DFT results

## GeSiTe3 [#14], temperature: 300
r2SCAN+D4 results
lattice thermal conductivity in its best direction at 300 K by the Boltzmann equation in r2SCAN: 1.03 W/(m K)
mean lattice thermal conductivity with one isotope of each element at 300 K by the Boltzmann equation in r2SCAN: 0.62 W/(m K)
share of the heat-carrying phonons' scattering that is by four-phonon collisions at 300 K by the Boltzmann equation in r2SCAN: 13.6 %
free path beyond which half of the heat is carried at 300 K by the Boltzmann equation in r2SCAN: 10.2 nm
lattice thermal conductivity along a at 300 K by the Boltzmann equation in r2SCAN: 0.58 W/(m K)
lattice thermal conductivity along b at 300 K by the Boltzmann equation in r2SCAN: 0.42 W/(m K)